{"formula": "BaZrO3", "sg": "I4/mcm", "xc": "DFT-PBEsol", "formation energy [eV per atom]": -3.43, "measured": "BaZrO3 (Pm-3m): formation enthalpy -1779.5 kJ/mol (298 K)"}
{"formula": "FeIr3Ga2", "sg": "P4/mmm, No. 123", "case": "under biaxial strain of +2% in the (110) plane", "xc": "DFT-PBEsol", "cell length a [angstrom]": 2.998, "c lattice constant [angstrom]": 9.223, "D_calc [g/cm^3]": 15.47, "mean NN distance [angstrom]": 2.573, "min. Ir–1NN distance [angstrom]": 2.560, "d_max from Ir to its first coordination shell [angstrom]": 2.669}
{"formula": "Hf2Rh3", "sg": "I4/mmm, No. 139", "xc": "PET-MAD-S 1.6 (machine-learned potential)", "remark": "without LO-TO splitting", "highest phonon wavenumber at q = 0 (without LO–TO splitting) [cm^-1]": 191}
{"formula": "VSe", "sg": "P63/mmc, No. 194", "case": "under biaxial strain of -2.4% in the (10-10) plane", "xc": "DFT-PBEsol", "remark": "not the ground state", "density of electronic states g(E) within roughly 0.2 eV on either side of the Fermi level [states/eV per atom]": 0.928, "Fermi velocity averaged over the Fermi surface [10⁵ m/s]": 2.190, "spin polarisation of the electronic states near the Fermi level [%]": 34.86, "highest spin moment of any atom [Bohr magnetons]": 1.705, "strain energy [meV per atom]": 7.430, "mean in-plane stress σ_∥ (positive = tensile) [GPa]": -3.186}
{"formula": "Ni5Cu", "sg": "P-6m2, No. 187", "case": "under biaxial strain of +1.5% in the (0001) plane", "xc": "DFT-PBEsol", "V/N [A^3/atom]": 10.8}
{"formula": "Rb2TeCl4Br2", "sg": "I4/mmm, No. 139", "case": "+0.8% [110] uniaxial strain", "xc": "GLLB-SC", "hole effective mass (harmonic mean over directions) [m₀]": 1.548}
{"formula": "TaMnCoAl", "sg": "F-43m, No. 216", "xc": "GAM", "frequency of the lowest Γ-point optical mode (negative values denote imaginary frequencies) [cm^-1]": 216.8}
{"formula": "MnAl2GeO6", "sg": "R3, No. 146", "case": "at the lattice parameters of MnAl2SnO6", "xc": "GW (G0W0 from r²SCAN)", "computed band gap [eV]": 4.11}
{"formula": "ordered Ge0.5Sn0.5S0.5Te0.5", "sg": "P4/mmm, No. 123", "case": "at 2 GPa", "xc": "DFT-r2SCAN", "cell length a [angstrom]": 4.197, "c lattice constant [angstrom]": 5.771, "D_calc [g/cm^3]": 5.734, "mean NN distance [angstrom]": 2.886, "min. Sn–1NN distance [angstrom]": 2.886, "d_max from Sn to its first coordination shell [angstrom]": 2.968}
{"formula": "TiZrS2Se2", "sg": "P-3m1", "xc": "rVV10", "bulk modulus B [GPa]": 38}
{"formula": "ordered Pb2CdSe2.5Te0.5", "sg": "P-3m1, No. 164", "xc": "rVV10", "V/N [A^3/atom]": 29.2}
{"formula": "Mg7Sn", "sg": "Fm-3m", "case": "+3% biaxial strain in the (001) plane", "xc": "PET-MAD-S 1.6 (machine-learned potential)", "strain energy [meV per atom]": 5.842, "mean in-plane stress σ_∥ (positive = tensile) [GPa]": 1.200}